Calculated properties

Task: estimate the BLYP result for CoW (space group Pmma, orthorhombic) (remark: doubtful: it includes the strain energy of another functional's geometry).
Answer: energy of formation 0.13 eV per atom

Q: What does PET-OMAD-S (machine-learned potential) give for In3P2As (space group P3m1, trigonal)?
A: The energy of formation is -0.20 eV per atom.

Q: What does DFT (LDA) give for Rh2RuYC (space group P4/mmm, tetragonal) (remark: doubtful: it includes the strain energy of another functional's geometry)?
A: The energy of formation is -0.41 eV per atom.

Task: estimate the DFT-r2SCAN result for Zn4BeMgS6 (space group P3m1, trigonal).
Answer: energy of formation -1.11 eV per atom